Computed values

[rev-vdW-DF2] H2 adsorbate on the Co/Si-terminated CoSi(100) slab with a pre-existing Si adlayer of 13.7 atoms nm⁻², surface cell area 1.17 nm²: H-H bond length within the adsorbate = 0.75 Å
[rev-vdW-DF2] H2 adsorbed on Al-terminated θ-CuAl2(001) precovered with 6.8 I per nm², 1.46 nm² cell: H-H bond length within the adsorbate = 0.75 Å